Computed values

DFT-r2SCAN run on As1 Cs1 Li1 Na1 (R3m, No. 160) finished: electron effective mass = 0.16 m0
DFT-PBEsol run on Al1 Ga1 P1 Sb1 (Pmc2_1, No. 26) finished: mean atomic volume = 24 A^3/atom
DFT (LDA) run on In1 Se2 Y1 (R3m, No. 160) (remark: doubtful: it includes the strain energy of another functional's geometry) finished: enthalpy of formation = -1.2 eV per atom
PBEsol0 run on Cd1 F4 In2 (I4/mmm, No. 139) finished: theoretical band gap = 1.8 eV
r²SCAN+rVV10 run on Ga2 In1 Se1 Te2 (Cm, No. 8) finished: enthalpy of formation = -0.5 eV per atom
r²SCAN+D3(BJ)-ATM run on Ba2 Bi1 Nb1 O6 (C2/m, No. 12) finished: softest optical mode frequency at q = 0 (negative if unstable) = 57.51 1/cm, average electronic part of the relative permittivity = 5.471, direction-averaged n(0) = 2.339
DFT-HSE06 run on Ba2ScTiO6 (Fm-3m) finished: DOS near EF (about ±0.2 eV) = 0.514 states/eV per atom
DFT-r2SCAN run on ordered Sn0.25Si0.25Ge0.5 (P3m1, No. 156) finished: mean atomic volume = 25 A^3/atom
DFT-PBEsol run on Bi1 H2 Sr2 (I4/mmm, No. 139) finished: softest optical mode frequency at q = 0 (negative if unstable) = 78.24 1/cm
DFT-HSE06 run on Ag1 In2 La1 Zn1 (I4mm, No. 107) finished: theoretical band gap = 0.0 eV
DFT-r2SCAN run on Ba1 Ca1 O1 Se1 (P6_3mc, No. 186) (remark: doubtful) finished: hole effective mass (harmonic mean over directions) = 1.593 m0
BEEF-vdW run on Al3 Rh1 (Cmcm, No. 63) finished: mean atomic volume = 15 A^3/atom